Calculated properties

r2SCAN+rVV10 gives a surface O atom (bonded to Ti, and to Ta of the adsorbate; accepting an H bond from O; 0.3 Å above the adsorbate-free surface's top heavy atom) beside reacted Ta(NMe2)5 (turned into C10H31N5Ta (with H from the slab, on O)) on hydroxylated (001) face of anatase-phase TiO2 bearing 4.7 terminal OH groups per square nanometer (0.78 nm⁻² coverage) (remark: the real surface's full reconstruction is left out; other products may be lower) a bond length d(O-Ti) of 1.78 Å, an interatomic distance of the O-Ta bond (substrate to adsorbate) of 2.20 Å and a H···acceptor distance of the hydrogen bond accepted from O of 1.71 Å.